First-principles data

* parallel-plate capacitor of wurtzite-type Al0.67Sc0.33N(0001) with both Al(111) plates grounded, 8 cation planes thick, ordered alloy with zigzag chains of the rarer cation, fcc Al strained to fit the film, abrupt single-domain model, with 1/3 N removed and 1/3 O added for each outermost cation at its top interface, polarized away from the top interface: r2SCAN+rVV10 (remark: not checked against measurements; an electrode reconstructed in the reference capacitor; includes any change in the interface's reconstruction) energy change from the stoichiometric interface (relative to N2 and O2 at 0 K, uncorrected) -3.08 eV per N replaced